Simulation summary

Formula  Case  Theory  Remark  Result
Nb + Mo system (two neutral atoms in free space)  lowest-energy state found, with respect to the isolated atoms  scalar-relativistic CCSD(T)  not checked against measurements; less sure, as one determinant describes the pair poorly  interatomic potential at 1.5 Å 7.042 eV; interatomic potential at 1.6 Å 1.137 eV; interatomic potential at 1.8 Å -3.500 eV
O + F system (two neutral atoms in free space)  lowest-energy state found, with respect to the isolated atoms  scalar-relativistic MP2  not checked against measurements  interatomic potential at 0.3 Å 770.6 eV; interatomic potential at 0.35 Å 534.6 eV; interatomic potential at 0.4 Å 374.2 eV; interatomic potential at 0.45 Å 264.8 eV; interatomic potential at 0.5 Å 187.6 eV; interatomic potential at 0.6 Å 94.90 eV
Si + La system (two neutral atoms in free space)  lowest-energy state found, with respect to the isolated atoms  scalar-relativistic CCSD(T)  not checked against measurements  interatomic potential at 1.2 Å 72.09 eV; interatomic potential at 1.3 Å 48.54 eV; interatomic potential at 1.4 Å 32.01 eV; interatomic potential at 2 Å -0.070 eV; interatomic potential at 2.2 Å -1.857 eV
O + Ni system (two neutral atoms in free space)  lowest-energy state found, with respect to the isolated atoms  scalar-relativistic CCSD(T)  not checked against measurements  interatomic potential at 0.4 Å 882.8 eV; interatomic potential at 0.45 Å 609.7 eV; interatomic potential at 0.5 Å 427.0 eV; interatomic potential at 0.6 Å 220.8 eV; interatomic potential at 0.7 Å 122.0 eV; interatomic potential at 0.8 Å 70.17 eV
Ar + Mo system (two neutral atoms in free space)  lowest-energy state found, with respect to the isolated atoms  scalar-relativistic LDA  not checked against measurements  interatomic potential at 0.6 Å 792.5 eV; interatomic potential at 0.7 Å 486.2 eV; interatomic potential at 0.8 Å 304.7 eV; interatomic potential at 0.9 Å 189.0 eV; interatomic potential at 1 Å 120.1 eV; interatomic potential at 1.1 Å 79.30 eV
Re + Pb system (two neutral atoms in free space)  lowest-energy state found, with respect to the isolated atoms  scalar-relativistic Hartree-Fock  not checked against measurements  interatomic potential at 1 Å 361.4 eV; interatomic potential at 1.1 Å 233.8 eV
Xe + Ir system (two neutral atoms in free space)  lowest-energy state found, with respect to the isolated atoms  scalar-relativistic MP2  not checked against measurements; lacks spin-orbit coupling, which matters here  interatomic potential at 2 Å 2.923 eV; interatomic potential at 2.2 Å 0.586 eV; interatomic potential at 2.4 Å -0.089 eV; interatomic potential at 2.6 Å 0.153 eV; interatomic potential at 2.8 Å -0.036 eV
Br + Hf system (two neutral atoms in free space)  lowest-energy state found, with respect to the isolated atoms  scalar-relativistic r2SCAN  not checked against measurements; lacks spin-orbit coupling, which matters here  interatomic potential at 1.1 Å 129.9 eV; interatomic potential at 1.2 Å 84.87 eV; interatomic potential at 1.3 Å 55.52 eV; interatomic potential at 1.4 Å 35.69 eV; interatomic potential at 1.5 Å 22.19 eV; interatomic potential at 1.6 Å 13.05 eV
Zn + Te system (two neutral atoms in free space)  lowest-energy state found, with respect to the isolated atoms  scalar-relativistic MP2  not checked against measurements  interatomic potential at 2.2 Å -0.923 eV; interatomic potential at 2.4 Å -0.980 eV
H + Cs system (two neutral atoms in free space)  lowest-energy state found, with respect to the isolated atoms  scalar-relativistic Hartree-Fock  not checked against measurements  interatomic potential at 0.05 Å 10210.9 eV; interatomic potential at 0.07 Å 6373.1 eV; interatomic potential at 0.1 Å 3700.5 eV; interatomic potential at 0.125 Å 2568.9 eV; interatomic potential at 0.15 Å 1887.1 eV; interatomic potential at 0.2 Å 1137.1 eV
N + Hf system (two neutral atoms in free space)  lowest-energy state found, with respect to the isolated atoms  scalar-relativistic LDA  not checked against measurements  interatomic potential at 0.5 Å 746.7 eV; interatomic potential at 0.6 Å 409.7 eV; interatomic potential at 0.7 Å 228.8 eV
Tc + W system (two neutral atoms in free space)  lowest-energy state found, with respect to the isolated atoms  scalar-relativistic LDA  not checked against measurements  interatomic potential at 0.8 Å 619.7 eV; interatomic potential at 0.9 Å 361.1 eV; interatomic potential at 1 Å 211.3 eV
an isolated pair of neutral Ti and Hg atoms  lowest electronic state found, relative to the separate atoms  scalar-relativistic Hartree-Fock  not checked against measurements  interatomic potential at 2.2 Å 2.855 eV; interatomic potential at 2.4 Å 1.699 eV; interatomic potential at 2.6 Å 1.074 eV
Na + V system (two neutral atoms in free space)  lowest-energy state found, with respect to the isolated atoms  scalar-relativistic r2SCAN  not checked against measurements; r2SCAN's free V atom has a configuration that isn't the lowest in CCSD(T)  interatomic potential at 2.2 Å 0.206 eV; interatomic potential at 2.4 Å -0.257 eV; interatomic potential at 2.6 Å -0.511 eV
C + Kr system (two neutral atoms in free space)  lowest-energy state found, with respect to the isolated atoms  scalar-relativistic MP2  not checked against measurements  interatomic potential at 0.9 Å 71.82 eV; interatomic potential at 1 Å 44.72 eV; interatomic potential at 1.1 Å 27.81 eV; interatomic potential at 1.2 Å 17.38 eV; interatomic potential at 1.3 Å 10.96 eV; interatomic potential at 1.4 Å 6.995 eV
an isolated pair of neutral Y and Zr atoms  lowest electronic state found, relative to the separate atoms  scalar-relativistic PBE0  not checked against measurements  interatomic potential at 1.3 Å 54.72 eV; interatomic potential at 1.4 Å 35.07 eV; interatomic potential at 1.5 Å 22.04 eV; interatomic potential at 1.6 Å 13.35 eV; interatomic potential at 1.8 Å 3.699 eV; interatomic potential at 2 Å 0.016 eV